## bare tungsten(110), reaction [C2H3O2]* + Mo(PhEt)2 → [C2H3O2]Mo(PhEt)* + PhEt (Mo(PhEt)2 = bis(ethylbenzene)molybdenum) at a full inhibitor layer of acetic acid (bound by AcOH → C2H3O2* + ½ H2; 7.4 per nm²), supercell area 1.48 nm², p_gas = 10 Pa
transition-state theory on rev-vdW-DF2//r²SCAN+rVV10 results
remark: not checked against measurements; from a constrained structure, not a true saddle; with estimated vibrations
Arrhenius activation energy of the reaction from the adsorbed state (250 °C): 1.76 eV
log10 of the rate constant of the reaction from the adsorbed state in s⁻¹ (250 °C): -5.3
log10 of the reverse rate constant in s⁻¹ (250 °C): 12.9
log10 of the reaction probability per collision (250 °C): -18.8

## Hf0.25Zr0.75O2, orthorhombic Pbca, antipolar, V_O site fraction 1.56%, uncompensated, zero stress, one Zr24Hf8O63 special quasirandom structure (SQS)
r²SCAN+rVV10 results
mean Bader charge of Hf: 2.73 e
mean Bader charge of Zr: 2.64 e
mean Bader charge of O: -1.35 e

## clean alpha-Al2O3 (0001), ordered monolayer of the carboxylic acid C13H10O2 (R-COOH → RCOO* + H*, R = biphenyl-4-yl, H* on a surface anion), 2-molecule cell, 3.41 molecules/nm²
rev-vdW-DF2 results
remark: not checked against measurements
reaction energy per molecule (from the uncoated surface and the gas, negative if favourable): -2.95 eV
reaction energy per area (from the uncoated surface and the gas, negative if favourable): -10.0 eV/nm²

## β-Ga2O3 (C2/m), migration of the palladium interstitial, path: the lowest for long-range travel along one line, charge 0
HSE06 results
remark: not checked against measurements
lowest principal value of the saddle's elastic dipole less the ground state's orientation average (positive if it expands the crystal): -2.1 eV
middle principal value of the saddle's elastic dipole less the ground state's orientation average (positive if it expands the crystal): -2.0 eV
highest principal value of the saddle's elastic dipole less the ground state's orientation average (positive if it expands the crystal): 0.8 eV

## surface reaction NH* → H* + N* on the Si-terminated MnP-type RhSi(011) surface (axes b < a < c)
RPBE//rev-vdW-DF2 results
remark: not checked against measurements
reaction energy (each species adsorbed separately): 0.57 eV

## diamond cubic Si, vanadium interstitial
HSE06 results
remark: a lower state may be missing; this method missed its lab check on levels
zero phonon line (electron capture at charge +2): 0.73 eV
relaxation energy (electron capture at charge +2): 0.02 eV
emission peak if radiative (electron capture at charge +2): 0.71 eV
emission width at 300 K (electron capture at charge +2): 0.08 eV

## w-Al0.67Sc0.33N:La with La at 16.7% of cation sites, (0001) film, εxx = εyy = 0%, single SQS cell (Al24Sc16La8N48), single ferroelectric domain
LDA results
remark: not checked against measurements
piezoelectric constant e33: 2.36 C/m²
piezoelectric constant e31: -0.76 C/m²
piezoelectric constant e15: -0.55 C/m²
piezoelectric constant e31,f of a clamped film: -2.26 C/m²

## free-standing (111) slab of monoclinic (P21/c) HfO2 with 5 cation layers, 6 H2O(ads) per side per cell, cell area 49 Å²
one-shot HSE06 on r²SCAN+rVV10 orbitals and geometries results
remark: not checked against measurements; some molecules are loosely bound and turn easily; sensitive to the arrangement of H; the k-mesh can miss a band edge
electron affinity (from the bulk band edge, mean of both faces): 0.99 eV

## the gas-phase dissociation Nb(OMe)2⁺ → Nb(OMe) + OCH3⁺ (rearranged)
ωB97M-V//ωB97X-D3(BJ) results
remark: not checked against measurements
dissociation energy at 0 K: 5.72 eV

## gas-phase ion-pair dissociation e⁻ + BBr2(SH) → BBr(SH)⁺ + Br⁻ + e⁻
PBE0-D3(BJ)//ωB97X-D3(BJ) results
remark: not checked against measurements
thermochemical threshold energy at 0 K: 8.13 eV

## wurtzite GaN with Sc on 25% of the cation sites, (0001) film at +1% biaxial strain, one quasi-random Ga36Sc12N48 cell
r²SCAN+rVV10 results
effective coordination number of Ga: 4.0
mean bond length of Ga: 1.963 Å
effective coordination number of Sc: 4.0
mean bond length of Sc: 2.085 Å
effective coordination number of N: 3.9
mean bond length of N: 1.986 Å

## gas-phase dissociation CuCl(C2Me2) → CuCl + MeC≡CMe, C2Me2: 2-butyne
PBE0-D3(BJ)//ωB97X-D3(BJ) results
remark: not checked against measurements
bond dissociation energy at 0 K: 1.82 eV

## gaseous ZrMe4, name: tetramethylzirconium
ωB97M-V//ωB97X-D3(BJ) results
C 2p share of the orbital emptied by vertical ionization: 66 %
Zr 4d share of the orbital emptied by vertical ionization: 23 %
H 1s share of the orbital emptied by vertical ionization: 4 %
root-mean-square radius of the orbital emptied by vertical ionization: 2.1 Å

## dissociation of [Al(C3H2O4)(H2O)4]⁺ into [Al(C3H2O4)(OH)(H2O)3] and H⁺ in aqueous solution, ligand, in any protonation state: malonate
ωB97M-V/C-PCM//B3LYP-D4 with no outer waters and a literature proton hydration energy results
remark: the same calculation in ωB97M-V/SMD missed its lab check
pKa at 25 °C: -2.0

## single gas-phase pair of neutral Mg and Ti atoms, state: lowest found, energy reference: free atoms
scalar-relativistic MP2 results
remark: not checked against measurements
interaction energy (0.45 Å apart): 814.4 eV
interaction energy (0.5 Å apart): 595.3 eV
interaction energy (0.6 Å apart): 342.9 eV
interaction energy (0.7 Å apart): 216.7 eV
interaction energy (0.8 Å apart): 146.9 eV
interaction energy (0.9 Å apart): 102.3 eV

## gas-phase ion-pair formation e⁻ + SnCl3(OSiMe3) → SnCl3⁻ + OSiMe3⁺ (rearranged) + e⁻
B2GP-PLYP-D3(BJ)//ωB97X-D3(BJ) results
remark: not checked against measurements
thermochemical threshold energy at 0 K: 5.76 eV

## (11-21)[1-100] STGB in hcp Re
r²SCAN + Landauer transport results
remark: this method missed its lab check
specific resistance: 0.955 fΩ m²
mean electron reflection probability: 52.4 %
Landauer conductance per area: 0.5486 ×10¹⁵ S/m²

## wurtzite Al0.75Sc0.25N with oxygen substituted on 6.25% of anion sites and a compensating cation-vacancy concentration of 2.08% of cation sites, (0001) epitaxial film, +1% biaxial strain, alloy modeled by one Al35Sc12N45O3 SQS
r²SCAN+rVV10 results
volume per cation site: 22.69 Å³
c/a ratio: 1.522
mean internal parameter u: 0.3974
mean in-plane stress (positive if tensile): 3.3 GPa

## gas-phase dissociation Hf(iPr)Cl3 → Hf(iPr)Cl2 + Cl
B2GP-PLYP-D3(BJ)//ωB97X-D3(BJ) results
remark: not checked against measurements
bond dissociation energy at 0 K: 5.54 eV

## bare AlN (11-20) surface, neutral Ge atom on Al's site, lateral cell size 1.07 nm²
r²SCAN+rVV10 results
remark: its k-points omit Γ, so the gap may be too wide; the reference has a trapped carrier, so it depends on that one's depth
highest occupied level of the slab (with Ge in the fifth atomic layer, relative to vacuum): -3.26 eV
lowest unoccupied level of the slab (with Ge in the fifth atomic layer, relative to vacuum): -2.53 eV

## amorphous In-Ga-Zn oxide (In:Ga:Zn = 1:4:1), O atom (bonded to 2 In and 2 Ga at 1.90 to 2.39 Å), defect-free, quenched sample 1
LAK on r²SCAN geometries results
remark: such values missed their lab check; a learned potential made the glass; the sign means little, as η is near 1
quadrupole coupling C_Q of ¹⁷O: -2.29 MHz

## gaseous IrS3, name: iridium trisulfide
ωB97X-D3(BJ) results
shortest Ir-S distance (center to ligand): 2.056 Å
longest Ir-S distance (center to ligand): 2.075 Å
smallest S-Ir-S angle: 115 degrees
largest S-Ir-S angle: 123 degrees

## clean (111) surface of platinum, C atom (in C2H6N; bonded to 3 H and N; one of 2 alike) of the adsorbed product of the step SiMe3(NMe2) → SiMe3* + NMe2*, coverage = 0.94/nm2
RPBE ΔSCF on r²SCAN+rVV10 geometries results
remark: not checked against measurements; the program warned about the relaxation's electronic state; the product may have lower forms
core-level C 1s binding-energy shift (relative to C bonded to 3 H and N in gaseous SiMe3(NMe2), after adding the adsorbate-free surface's work function): -0.76 eV

## the gas-phase reaction SbMe2(NHMe) → SbMe2 + NHMe
a collision-limit estimate on ωB97M-V//PBE0-D3(BJ) results
remark: not checked against measurements
log10 of an upper bound on the high-pressure rate constant in s⁻¹ (200 °C): -8.1
log10 of an upper bound on the high-pressure rate constant in s⁻¹ (300 °C): -3.4
log10 of an upper bound on the high-pressure rate constant in s⁻¹ (400 °C): -0.2

## Al2Ti (Cmmm), interstitial Ti, with the a axis shorter than b
r2SCAN results
remark: this method missed its lab check on diffusion in compounds; a lower path may exist; may not be converged with the cell's size; uses lower magnetic states in which it wasn't relaxed
migration barrier (along c): 1.40 eV
activation energy of diffusion, formation plus migration (along c, stoichiometric crystal at 300 °C): 5.63 eV

## oxygen vacancy (V_O) in amorphous indium gallium zinc oxide with In:Ga:Zn = 2:1:1
DD-PBE0 results
remark: a learned potential made the glass; not checked against measurements
standard deviation over samples of the long-range migration barrier from the deepest site (charge +2): 0.21 eV

## the gas-phase dissociative electron attachment e⁻ + SnH2Cl → SnHCl⁻ + H
PBE0-D3(BJ)//ωB97X-D3(BJ) results
remark: not checked against measurements
thermochemical threshold energy at 0 K: 0.13 eV

## polar orthorhombic (Pca21) ZrO2 with Sc on 6.25% of the cation sites and compensating vacancies on 1.56% of the O sites, (001) film at +1% biaxial strain, one quasi-random Zr30Sc2O63 cell, uniform polarization reversal through the tetragonal structure
r2SCAN results
remark: the same calculation in r2SCAN+rVV10 missed its lab check; real films switch at far lower fields
intrinsic coercive field from the path's steepest slope (forward): 8.4 MV/cm
intrinsic coercive field from the path's steepest slope (backward): 7.6 MV/cm

## hydroxylated anatase TiO2(001) at 4.7 terminal OH per 100 Å² after adsorbing 4.7 HCl per 100 Å², removal of one surface atom as H2O(g), A = 1.28 nm² per surface cell
r²SCAN+rVV10 results
remark: not checked against measurements; an upper bound
removal energy (at the easiest site found, with any ligands taken from the surface): 1.38 eV

## the gas-phase dissociative electron attachment e⁻ + Ge(OH)4 → Ge(OH)3⁻ + OH
PBE0-D3(BJ)//ωB97X-D3(BJ) results
remark: not checked against measurements
thermochemical threshold energy at 0 K: 1.92 eV

## amorphous-phase In2O3, O atom (neighbours In at 2.12 Å (which has 5 O), In at 2.22 Å (5 O), In at 2.24 Å (5 O), In at 2.50 Å (6 O); 3.56 Å from the defect) at an O vacancy holding one H (charge 0; as H on metal; the missing O was bonded to 3 In; nearest metals In at 2.1 Å, In at 2.5 Å, In at 2.5 Å, In at 3.3 Å and In at 3.6 Å)
r2SCAN results
remark: not checked against measurements; a learned potential made the glass; it may ionize in a larger cell; this form is never the stable one in HSE06
isotropic ¹⁷O hyperfine coupling: -42.2 MHz
principal ¹⁷O hyperfine value (smallest in size): -32.8 MHz
principal ¹⁷O hyperfine value (middle in size): -33.2 MHz
principal ¹⁷O hyperfine value (largest in size): -60.6 MHz

## gas-phase dissociative ionization e⁻ + Ga(OMe)3 → Ga(OMe)2 + OCH3⁺ (rearranged) + 2 e⁻
CCSD(T)//ωB97X-D3(BJ) results
remark: not checked against measurements
thermochemical threshold energy at 0 K: 11.03 eV